DFT results

gaseous SiBr3I⁻ (doublet, anion of: tribromoiodosilane) was studied in ωB97X-D3(BJ), where its shortest Si–Br bond length (central atom to ligand) equals 2.275 Å, its longest center-to-ligand Si–Br distance equals 2.382 Å, its silicon–iodine distance equals 2.695 Å, its min ∠Br-Si-Br equals 100 deg, its largest angle subtended at Si by two Br atoms equals 103 deg and its smallest Br–Si–I bond angle equals 100 deg.